First-principles data

Compound & Space group & Functional & Remark & Result \\
\hline
K4AuICl2 & P2/m, No. 10 & r2SCAN meta-GGA & doubtful & directionally averaged hole effective mass (harmonic mean) 1.522 mₑ \\
Tl2ZrCl4Br2 & C2/m, No. 12 & SOGGA & - & directionally averaged hole effective mass (harmonic mean) 1.596 mₑ \\
K3GaP2O8 & C2/m, No. 12 & MGGAC & doubtful & directionally averaged hole effective mass (harmonic mean) 1.984 mₑ \\
Ca2AuP & Fm-3m & M11-L & - & directionally averaged hole effective mass (harmonic mean) 0.171 mₑ \\
Ba4H4AtCl3 & I4mm, No. 107 & DFT (PBEsol) & - & directionally averaged hole effective mass (harmonic mean) 0.941 mₑ; shear modulus (VRH average) 12.21 GPa; modulus of elasticity (Hill average) 31.98 GPa; maximum phonon frequency at Γ (simulation cell) 886.7 cm-1; formation energy referenced to the P4/nmm phases of BaHAt and BaHCl 43.74 meV/atom; Poisson's ratio from the Hill-averaged bulk and shear moduli 0.309 \\
Li6AsBi & P-6m2, No. 187 & DFT (PBEsol) & doubtful: the gap is so narrow that the bands may be inverted & directionally averaged hole effective mass (harmonic mean) 0.281 mₑ \\
Bi3AsS2Se4 & Cm, No. 8 & BEEF-vdW & doubtful & directionally averaged hole effective mass (harmonic mean) 0.778 mₑ \\
Na2HfZr3N6 & Cm, No. 8 & DFT (PBEsol) & doubtful & directionally averaged hole effective mass (harmonic mean) 0.475 mₑ \\
CdSrICl3 & R3m & r2SCAN meta-GGA & - & directionally averaged hole effective mass (harmonic mean) 0.922 mₑ \\
CsRbKP & F-43m, No. 216 & PBEsol+D3 & - & directionally averaged hole effective mass (harmonic mean) 0.824 mₑ \\
Cs2MgCdAs2 & P-4m2 & BEEF-vdW & - & directionally averaged hole effective mass (harmonic mean) 0.541 mₑ; shear modulus (VRH average) 12.16 GPa; modulus of elasticity (Hill average) 29.23 GPa; elastic constant C11 48.08 GPa; elastic constant C12 7.66 GPa \\
PbAg2SiSTe3 & Cm & DFT (PBEsol) & - & directionally averaged hole effective mass (harmonic mean) 0.387 mₑ \\